First-principles data

Task: estimate the PBEsol result for tetragonal BaMg2Au2 (No. 139).
Answer: bulk modulus B0 52 GPa

Task: estimate the r²SCAN+D3(BJ) result for hexagonal YHBrI (No. 186) (uniaxial strain ∥ [0001]: -1%).
Answer: lowest q = 0 optical phonon frequency ν_opt (minus sign if imaginary) 18.30 1/cm

Q: What does HSE06 give for rhombohedral Nb2Co3Cu (No. 166) (remark: doubtful: the cells may be in different spin or electronic states, so their differences needn't come from the stated change)?
A: The ΔEf is 0.4 eV atom⁻¹.

Task: estimate the r2SCAN result for monoclinic Zr6Al2GaC3 (No. 12) (-3% (001) biaxial strain).
Answer: lowest q = 0 optical phonon frequency ν_opt (minus sign if imaginary) 94.87 1/cm